| crystal | functional | work of separation (WoS) [J m⁻²] | d_min (film–substrate) [Å] | interface dipole Δ [eV] |
|---|---|---|---|---|
| La₂O₂Te (101) deposited on GaAs (110) | r²SCAN+rVV10 | 0.358 | 3.15 | -0.955 |
| ScNiSb (100) deposited on SrS (100) | r²SCAN+rVV10 | 1.47 | 2.46 | 1.85 |